Simulation summary

[r2SCAN] Cu4 In1 Pd5 in Cmmm, No. 65: formation energy from the elements = -0.25 eV/atom